Simulation summary

ωB97M-V/SMD//B3LYP-D4 predicts that the fourth intermediate in the aqueous cleavage of the Zr-O bond of Zr(OH)3-OSi(OH)3 (a cluster model of a silicate of Zr) by H2O2 (keeping its O-O bond) (3 further explicit waters, etchant at 1 mol/L, a path on which the metal first binds the new group; at this point: with the bond whole and a new group other than water on the metal) has a Zr-O Wiberg bond order (bond to the leaving group) of 0.20, an intrinsic atomic orbital charge on the central Zr of 1.71 e and an intrinsic atomic orbital charge on the leaving O of -0.88 e.
GGA-PBEsol predicts that a lone hafnium adatom on monolayer WS2 (remark: the same calculation in r2SCAN+rVV10 missed its lab check on barriers; a closer site of lower spin may have been missed; the adatom is metastable, as it's lower once it enters or rearranges the surface; assumes that the spin changes freely along the path; functionals disagree on its spin) has a hopping diffusion barrier in the easiest direction of 0.649 eV.
RPBE ΔSCF on r2SCAN+rVV10 geometries predicts that a Zn atom (bonded to 2 C, and to 2 Si and 2 Ti of the surface) of intact adsorbed ZnMe2 on clean C54-TiSi2(001) slab (at a coverage of 0.64/nm²) (remark: not checked against measurements; the thin slab distorts; the surface is metastable, as it has a lower form) has a core-level Zn 2p3/2 binding-energy shift (relative to Zn bonded to 2 C in gaseous ZnMe2, after adding the adsorbate-free surface's work function) of -3.35 eV.
HSE06 on r2SCAN geometries predicts that an O atom (bonded to 1 In and 3 Zn; 3.93 Å from the defect) at an O vacancy (charge +2; the missing O was bonded to 4 Zn; nearest metals Zn at 1.9 Å, Zn at 2.1 Å, Zn at 2.4 Å, Zn at 2.9 Å and Zn at 2.9 Å) in amorphous In-Zn-O with In:Zn = 1:3 (remark: such values missed their lab check; a learned potential made the glass) has a quadrupole coupling C_Q of ¹⁷O of -1.53 MHz.
LAK on r2SCAN geometries predicts that a Zn atom (bonded to 5 O; 3.57 Å from the defect) at an O vacancy (charge 0; the missing O was bonded to 1 In and 3 Zn; nearest metals Zn at 1.6 Å, Zn at 2.1 Å, Zn at 2.3 Å, In at 2.6 Å and Zn at 3.3 Å) in amorphous In-Zn-O with In:Zn = 1:5 (remark: such values missed their lab check; a learned potential made the glass) has a quadrupole coupling C_Q of ⁶⁷Zn of 8.6 MHz.
ωB97M-V/SMD//B3LYP-D4 with no outer waters predicts that [Hg(C3H3O4)(H2O)4]+ in aqueous media (distorted trigonal bipyramidal, singlet, ligand bound by 1 carboxyl O, protonated at carboxyl O; ligand, in any protonation state: malonate) has a HOMO energy of -10.521 eV, a LUMO energy (may be a diffuse state) of -0.264 eV, a continuum solvation energy of -341.7 kJ/mol and a dipole moment (about the center of mass) of 8.54 D.
RPBE//rev-vdW-DF2 predicts that CHCHC adsorbed on η2-CuAl(001) terminated by Al and Cu (axes b < c < a) (remark: the same calculation in rev-vdW-DF2 missed its lab check) has a formation energy (against CH4(g) and H2(g)) of 5.32 eV.
rev-vdW-DF2 predicts that the transition state for inward diffusion of N at NiAl(110) with mixed Al/Ni termination (7 N adatoms per cell (10.0 per nm²), the least tightly bound one between its lowest-energy adsorbed and absorbed (up to 2.15 Å deep) states, the rest staying on the surface) (remark: the layer reconstructs the surface, and other reconstructions may be lower) has a largest displacement of a host atom (in the cell, from all its N atoms together) of 2.11 Å and a strain energy of the host lattice (in the cell, from all its N atoms together) of 7.27 eV.
HSE predicts that C on Al's site in GaAlSb2 (P-4m2) (an ordered alloy) has a distance from the C atom to its nearest neighbour, Sb (charge +1) of 2.28 Å, a displacement of the C atom from the lattice site (charge +1) of 0.02 Å, a distance from the C atom to its nearest neighbour, Sb (charge -1) of 2.35 Å and a displacement of the C atom from the lattice site (charge -1) of 0.02 Å.
PBEsol on r2SCAN+rVV10 geometries predicts that a perovskite BaZrO3 supercell of 8 formula units with 1 Zr replaced by Mg and another 2 by Ta (zero-stress geometry in P4/mmm, lowest-energy atomic arrangement found, axes chosen so that apc ≤ bpc ≤ cpc) (remark: not checked against measurements; its symmetry isn't settled) has a mean Born effective charge of O along a of -2.88 e, a mean Born effective charge of O along b of -2.88 e and a mean Born effective charge of O along c of -2.88 e.
r2SCAN+rVV10 predicts that the band of the antisymmetric B-H stretch of BH2 bonded to C and Si (one mode per cell) at the reacting site after the step BH3(g) → BH2* + H* (at the two atoms of one dimer (bare Si and bare C)) on clean Si(001)-2×1 (2.4 nm² cell) (remark: the product may have lower forms) has a mean length of the stretching bonds of 1.198 Å and a Cartesian force constant between the bond's two atoms (along the bond) of 21.0 eV/Å².
TASK on r2SCAN geometries predicts that BN in the cubic F-43m structure with 6.25% of the B atoms replaced by Si (5.3×10²¹ cm⁻³) (regularly spaced neutral dopants, constrained to the pristine r2SCAN cell, no SO coupling) (remark: the same calculation in HSE06 missed its lab check) has an optical effective mass (undoped host with as many electrons in rigid bands) of 0.456 m_e and a unscreened plasma energy (undoped host with as many electrons in rigid bands) of 4.01 eV.